Within PET-MAD-S 1.6 (machine-learned potential), orthorhombic Be2Cd3SSe4 (space group Imm2) is found to have a Hill shear modulus of 25.50 GPa, a Hill Young's modulus EH of 66.59 GPa, a νH of 0.306, a longitudinal acoustic velocity (polycrystalline average) of 4.229 km s⁻¹, a polycrystalline transverse sound velocity of 2.237 km s⁻¹ and a Debye temperature from elastic constants of 262.1 K.
monoclinic Ge6Si3Sn (space group Cm) was studied in PET-OMAD-S (machine-learned potential), where its Hill shear modulus equals 39.10 GPa, its Hill Young's modulus EH equals 98.17 GPa, its highest zone-center phonon frequency of the computed cell equals 386.4 cm⁻¹, its energy of mixing ΔE_mix (reference states: SnGe9 and SnSi9, both in space group Imm2) equals 12.66 meV/atom, its νH equals 0.255 and its theoretical Vickers hardness (Hv, empirical model) equals 5.905 GPa.
rhombohedral AlB2FeO6 (space group R-3) was studied in PET-OMat-S (machine-learned potential) (remark: not the ground state), where its Hill shear modulus equals 114.3 GPa, its Hill Young's modulus EH equals 286.3 GPa, its elastic constant C11 equals 436.5 GPa, its elastic constant C12 equals 136.9 GPa, its elastic constant C13 equals 86.26 GPa and its elastic constant C33 equals 289.7 GPa.
orthorhombic AlAs2Ga4Sb3 (space group Imm2) was studied in PET-OMat-S (machine-learned potential), where its Hill shear modulus equals 31.62 GPa, its Hill Young's modulus EH equals 78.27 GPa, its νH equals 0.238, its theoretical Vickers hardness (Hv, empirical model) equals 4.774 GPa, its longitudinal acoustic velocity (polycrystalline average) equals 4.298 km s⁻¹ and its polycrystalline transverse sound velocity equals 2.521 km s⁻¹.
monoclinic CdHg3SSe2Te (space group Cm) was studied in Stillinger-Weber (force field), where its Hill shear modulus equals 21.04 GPa, its Hill Young's modulus EH equals 55.69 GPa, its highest zone-center phonon frequency of the computed cell equals 334.1 cm⁻¹, its energy of mixing ΔE_mix (reference states: Cd4SSe2Te and Hg4SSe2Te, both in space group I-42m) equals -0.317 meV/atom, its νH equals 0.323 and its longitudinal acoustic velocity (polycrystalline average) equals 3.278 km s⁻¹.
Zr3ON (space group R-3) was studied in SevenNet-l3i5 (machine-learned potential), where its Hill shear modulus equals 73.17 GPa, its Hill Young's modulus EH equals 197.2 GPa, its elastic constant C11 equals 292.3 GPa, its elastic constant C12 equals 145.6 GPa, its elastic constant C13 equals 182.6 GPa and its elastic constant C33 equals 357.9 GPa.
monoclinic CdCu2S3SiTe (space group Cm) was studied in MACE-MPA-0+D3(BJ) (machine-learned potential), where its Hill shear modulus equals 21.13 GPa, its Hill Young's modulus EH equals 57.50 GPa, its highest zone-center phonon frequency of the computed cell equals 460.7 cm⁻¹, its energy of mixing ΔE_mix (reference states: Cu2CdSiS4 and Cu2CdSiTe4, both in space group I-42m) equals 33.60 meV/atom, its νH equals 0.361 and its longitudinal acoustic velocity (polycrystalline average) equals 4.449 km s⁻¹.
rhombohedral K2O6SnTe (space group R3) was studied in PBEsol, where its Hill shear modulus equals 31.99 GPa, its Hill Young's modulus EH equals 82.93 GPa, its elastic constant C11 equals 160.3 GPa, its elastic constant C12 equals 78.02 GPa and its elastic constant C13 equals 26.15 GPa.
tetragonal Cr2La2O3Se2 (space group I4/mmm) was studied in PET-OMat-S (machine-learned potential) (remark: not the ground state), where its Hill shear modulus equals 22.01 GPa, its Hill Young's modulus EH equals 59.98 GPa, its elastic constant C11 equals 181.7 GPa, its elastic constant C12 equals 63.70 GPa, its elastic constant C13 equals 43.21 GPa and its elastic constant C33 equals 71.37 GPa.
cubic ZrRu2Ge (zirconium ruthenium germanide) (space group Fm-3m) was studied in PET-OMAD-S (machine-learned potential), where its Hill shear modulus equals 102.7 GPa, its Hill Young's modulus EH equals 265.6 GPa, its elastic constant C11 equals 373.5 GPa, its elastic constant C12 equals 134.3 GPa, its elastic constant C44 equals 92.78 GPa and its νH equals 0.293.
AlCoRuNi (space group Pmmm) was studied in r²SCAN (remark: doubtful), where its Hill shear modulus equals 104.1 GPa, its Hill Young's modulus EH equals 266.3 GPa, its νH equals 0.278, its longitudinal acoustic velocity (polycrystalline average) equals 6.398 km s⁻¹, its polycrystalline transverse sound velocity equals 3.546 km s⁻¹ and its Debye temperature from elastic constants equals 509.3 K.
monoclinic Na2O4SbY (space group P2/m) was studied in SevenNet-l3i5 (machine-learned potential), where its Hill shear modulus equals 38.71 GPa, its Hill Young's modulus EH equals 98.69 GPa, its νH equals 0.275, its longitudinal acoustic velocity (polycrystalline average) equals 5.192 km s⁻¹, its polycrystalline transverse sound velocity equals 2.894 km s⁻¹ and its Debye temperature from elastic constants equals 394.4 K.
Within SevenNet-0 (machine-learned potential), rhombohedral NaLuBi2O6 (sodium lutetium bismuth oxide) (space group R3) is found to have a Hill shear modulus of 36.16 GPa, a Hill Young's modulus EH of 94.64 GPa, an elastic constant C11 of 150.7 GPa, an elastic constant C12 of 72.74 GPa, an elastic constant C13 of 55.12 GPa and an elastic constant C33 of 98.90 GPa.
Within PET-MAD-S 1.6 (machine-learned potential), hexagonal SrCu2Si (strontium copper silicide) (space group P63/mmc) is found to have a Hill shear modulus of 38.02 GPa, a Hill Young's modulus EH of 96.84 GPa, an elastic constant C11 of 174.5 GPa, an elastic constant C12 of 47.68 GPa, an elastic constant C13 of 25.60 GPa and an elastic constant C33 of 114.2 GPa.
Within PBEsol, monoclinic Li3Ag2AuF6 (lithium silver gold fluoride) (space group C2/m) is found to have a Hill shear modulus of 21.13 GPa, a Hill Young's modulus EH of 57.15 GPa, a νH of 0.352, a longitudinal acoustic velocity (polycrystalline average) of 3.799 km s⁻¹ and a polycrystalline transverse sound velocity of 1.813 km s⁻¹.
Within SevenNet-l3i5 (machine-learned potential), W3Cr (space group Fm-3m) is found to have a Hill shear modulus of 62.73 GPa, a Hill Young's modulus EH of 176.4 GPa, an elastic constant C11 of 362.8 GPa, an elastic constant C12 of 288.7 GPa, an elastic constant C44 of 89.31 GPa and a νH of 0.406.